PET-OMat-S (machine-learned potential) gives Ag₄Cu in C2/c an E_form of 0.1 eV atom⁻¹.
GGA-PBEsol gives neutral Liᵢ in Lu₆RuO₁₂ in R-3 (38-atom cell, μi = μi(pure element)) an energy of formation of -2.4 eV.
GGA-PBEsol gives MoIr₃O₈ in R-3 a density of states N(E) averaged over approximately EF ± 0.4 eV of 0.376 states/eV per atom.
r²SCAN predicts that GaAl₄P₂As₃ in I-4m2 has a mh* (harmonic average over directions) of 0.279 m₀.
GGA-PBEsol predicts that In_Zn in wurtz-kesterite Ag₂ZnSiS₄ (substituted fraction x = 1/4) (remark: doubtful: the moment doesn't fit the electron count, so bands are partly filled on this k-mesh) has a net spin magnetic moment per cell of 0.792 Bohr magnetons and a max. atomic spin moment ms of 0.158 Bohr magnetons.
HSE06+D3(BJ) predicts that a two-dimensional crystal of ScSiSe₃ in R-3 (number of layers: 4) has an ionization energy of 6.7 eV.
r2SCAN+D3(BJ)-ATM predicts that the (100) surface plane of Rb₂VCl₃F in Immm (film 10.5 angstroms in thickness) (remark: not the ground state) has an E_vac − E_CBM of 1.5 eV.
TM predicts that neutral V_Al (next to 8 Al, 2 Sc and 2 Ti) in ScTiAl₆ in P4/mmm (32-atom cell, μi = μi(pure element)) (remark: doubtful: it includes the strain energy of another functional's geometry) has an energy of formation of 1.5 eV.
GGA-PBEsol predicts that a film with its surfaces parallel to the (100) planes of RuRh₈ (slab thickness ca. 8 Å, Miller indices {110} in the underlying cubic lattice, Ni substitution at the outermost Rh positions) has a total magnetic moment per atom of 0.3 μ_B/atom.
MACE-MPA-0 (machine-learned potential) gives P_Te (site 1 of 6) in MgCd₄HgTe₆ in Cm (substituted fraction x = 1/18) a substitution energy E_sub of 0.9 eV.
GGA-PBEsol predicts that the (10-10) surface plane of RuRh₂Ga₃ in P-3m1 (film 11.0 angstroms in thickness) has a workfunction of 4.6 eV.
r2SCAN+SOC gives a neutral Hf vacancy in Hf2Zr2C3O in R-3m (32-atom cell) a density of states N(E) averaged over approximately EF ± 0.4 eV of 0.165 states/eV per atom.